First-principles data

When HfTaAlC in P-6m2 is calculated with LDA, the bulk modulus B is 184 GPa. We ran r²SCAN on a C(i) center in Ti2SiC MAX phase and found that its Eb of one added C atom is -0.81 eV, its volume change on inserting one C atom is 8.4 Å^3 and its total magnetic moment of the cell with one extra C atom relative to the pristine cell is 0.00 Bohr magnetons. We ran r²SCAN+rVV10 on Th7Te12 in P-6 (remark: the magnetic order is undecided) and found that its magnetic moment per atom is 0.01 Bohr magnetons per atom. We ran r²SCAN on W2Al (001) in I4/mcm and found that its surface energy σ is 2.84 J m⁻². When Cs2O2 in Immm is calculated with r²SCAN+rVV10 for the defects, against the other code's G0W0 band edges, the p-type Fermi-level pinning energy relative to the G₀W₀ valence band maximum is 0.32 eV and the n-type pinning energy below the G0W0 conduction band minimum is 1.15 eV. We ran the study of doping limits (r²SCAN, against HSE06's band edges) on ZnGa2GeN4 in P1 and found that its lowest Fermi level attainable by p-type doping, referenced to the VBM is 1.83 eV and its n-type doping limit below the CBM is 0.71 eV. We ran HSE06+D3 on Zn4TeSe3 in Pmm2 and found that its volume per atom is 23.4 Å³/atom. We ran r²SCAN on LaTaON2 in P1 and found that its magnetic moment per atom is 0.00 Bohr magnetons per atom. We ran r²SCAN on Pt2CdH2 in I4/mmm and found that its volume per atom is 11.3 Å³/atom. When 1T-CrS2 is calculated with r²SCAN+rVV10, the magnetic moment per atom is 0.71 Bohr magnetons per atom. We ran r²SCAN on La5Ru2 in C2/c and found that its heat of formation is -0.29 eV/atom. We ran r²SCAN on Mn2Pd3Sn in C2/m and found that its bulk modulus B is 138 GPa.